Simulation summary

Crystal & Space group & Theory & Atomic volume [Å3/atom] \\
\hline
SrCaAuCu intermetallic & Amm2 & r²SCAN+SOC & 26.5 \\